ordered Mg0.5Zn0.5O (P-6m2), 2 GPa
functional: PBEsol on HSE06 bands + spin-orbit coupling
direction-averaged μe at 300 K: 237.6 cm² V⁻¹ s⁻¹
μn (⊥ c, T = 300 K): 249.8 cm² V⁻¹ s⁻¹
mobility of electrons parallel to the c axis at T = 300 K: 213.2 cm² V⁻¹ s⁻¹

AlGa2P3 (I-4m2), +1% (001) biaxial strain
functional: PBEsol on HSE06 bands + spin-orbit coupling
direction-averaged μe at 300 K: 382.7 cm² V⁻¹ s⁻¹
electron mobility (strain-plane average, 300 K): 523.6 cm² V⁻¹ s⁻¹
μe at 300 K (⊥ strained plane): 100.8 cm² V⁻¹ s⁻¹
directionally averaged hole mobility at 300 K: 255.2 cm² V⁻¹ s⁻¹
μp (∥ strained plane, avg., 300 K): 235.9 cm² V⁻¹ s⁻¹
μp normal to the strained plane at 300 K: 293.7 cm² V⁻¹ s⁻¹

zinc-blende cadmium sulphide
functional: PBEsol on HSE06 bands + spin-orbit coupling
direction-averaged μe at 300 K: 414.7 cm² V⁻¹ s⁻¹
μn (∥ stress, 300 K): 414.7 cm² V⁻¹ s⁻¹
μn (⊥ stress, avg., 300 K): 414.7 cm² V⁻¹ s⁻¹
directionally averaged hole mobility at 300 K: 29.29 cm² V⁻¹ s⁻¹
hole mobility along the stress direction at 300 K: 29.29 cm² V⁻¹ s⁻¹
average μh normal to the stress axis at 300 K: 29.29 cm² V⁻¹ s⁻¹
observed: electron mobility 20 cm²/(V s) (sphalerite); CdS (wurtzite, P63mc): hole mobility 50 cm²/(V s) (300 K)

zinc-blende beryllium selenide, -1.2% (111) biaxial strain
functional: PBEsol on HSE06 bands + spin-orbit coupling
direction-averaged μe at 300 K: 541.0 cm² V⁻¹ s⁻¹
electron mobility (strain-plane average, 300 K): 535.5 cm² V⁻¹ s⁻¹
μe at 300 K (⊥ strained plane): 551.8 cm² V⁻¹ s⁻¹
directionally averaged hole mobility at 300 K: 345.8 cm² V⁻¹ s⁻¹
μp (∥ strained plane, avg., 300 K): 440.6 cm² V⁻¹ s⁻¹
μp normal to the strained plane at 300 K: 156.0 cm² V⁻¹ s⁻¹

ordered Sn0.25Ge0.125Si0.625 (P-42m)
functional: PBEsol on HSE06 bands + spin-orbit coupling
direction-averaged μe at 300 K: 18280 cm² V⁻¹ s⁻¹
μn (⊥ c, T = 300 K): 16100 cm² V⁻¹ s⁻¹
μn (∥ stress, 300 K): 16100 cm² V⁻¹ s⁻¹
μn (⊥ stress, avg., 300 K): 19360 cm² V⁻¹ s⁻¹

BeCN2 (I-4m2), +3% (001) biaxial strain
functional: PBEsol on HSE06 bands + spin-orbit coupling
direction-averaged μe at 300 K: 103.8 cm² V⁻¹ s⁻¹
electron mobility (strain-plane average, 300 K): 44.41 cm² V⁻¹ s⁻¹
μe at 300 K (⊥ strained plane): 222.5 cm² V⁻¹ s⁻¹
directionally averaged hole mobility at 300 K: 99.71 cm² V⁻¹ s⁻¹
μp (∥ strained plane, avg., 300 K): 50.93 cm² V⁻¹ s⁻¹
μp normal to the strained plane at 300 K: 197.3 cm² V⁻¹ s⁻¹

AlGa2N4Sc (Cmmm)
functional: PBEsol on HSE06 bands + spin-orbit coupling
direction-averaged μe at 300 K: 814.0 cm² V⁻¹ s⁻¹
electron mobility (strain-plane average, 300 K): 752.6 cm² V⁻¹ s⁻¹
μe at 300 K (⊥ strained plane): 936.8 cm² V⁻¹ s⁻¹

Al2InN4Sc (P-4m2), +0.8% (001) biaxial strain
functional: PBEsol on HSE06 bands + spin-orbit coupling
direction-averaged μe at 300 K: 786.2 cm² V⁻¹ s⁻¹
electron mobility (strain-plane average, 300 K): 770.7 cm² V⁻¹ s⁻¹
μe at 300 K (⊥ strained plane): 817.1 cm² V⁻¹ s⁻¹
directionally averaged hole mobility at 300 K: 34.30 cm² V⁻¹ s⁻¹
μp (∥ strained plane, avg., 300 K): 39.45 cm² V⁻¹ s⁻¹
μp normal to the strained plane at 300 K: 24.00 cm² V⁻¹ s⁻¹

HTeY (P63/mmc)
functional: PBEsol on HSE06 bands + spin-orbit coupling
direction-averaged μe at 300 K: 115.3 cm² V⁻¹ s⁻¹
μn (⊥ c, T = 300 K): 113.7 cm² V⁻¹ s⁻¹
mobility of electrons parallel to the c axis at T = 300 K: 118.5 cm² V⁻¹ s⁻¹
directionally averaged hole mobility at 300 K: 142.4 cm² V⁻¹ s⁻¹
hole drift mobility μp (⊥ c, T = 300 K): 183.4 cm² V⁻¹ s⁻¹
hole drift mobility μp (∥ c, T = 300 K): 60.32 cm² V⁻¹ s⁻¹

aluminum telluride (P3m1)
functional: PBEsol on HSE06 bands + spin-orbit coupling
direction-averaged μe at 300 K: 186.2 cm² V⁻¹ s⁻¹
μn (⊥ c, T = 300 K): 198.8 cm² V⁻¹ s⁻¹
mobility of electrons parallel to the c axis at T = 300 K: 160.8 cm² V⁻¹ s⁻¹
directionally averaged hole mobility at 300 K: 24.82 cm² V⁻¹ s⁻¹
hole drift mobility μp (⊥ c, T = 300 K): 33.83 cm² V⁻¹ s⁻¹
hole drift mobility μp (∥ c, T = 300 K): 6.798 cm² V⁻¹ s⁻¹

Sr2AuP (R-3m)
functional: PBEsol on HSE06 bands + spin-orbit coupling
remark: doubtful
direction-averaged μe at 300 K: 220.7 cm² V⁻¹ s⁻¹
μn (⊥ c, T = 300 K): 204.7 cm² V⁻¹ s⁻¹
mobility of electrons parallel to the c axis at T = 300 K: 252.7 cm² V⁻¹ s⁻¹

cubic zinc sulphide
functional: PBEsol on HSE06 bands + spin-orbit coupling
direction-averaged μe at 300 K: 440.2 cm² V⁻¹ s⁻¹
electron mobility (strain-plane average, 300 K): 440.2 cm² V⁻¹ s⁻¹
μe at 300 K (⊥ strained plane): 440.2 cm² V⁻¹ s⁻¹
directionally averaged hole mobility at 300 K: 43.93 cm² V⁻¹ s⁻¹
μp (∥ strained plane, avg., 300 K): 43.93 cm² V⁻¹ s⁻¹
μp normal to the strained plane at 300 K: 43.93 cm² V⁻¹ s⁻¹
observed: electron mobility 180 cm²/(V s) (sphalerite, 298 K), hole mobility 10 cm²/(V s) (β, zincblende)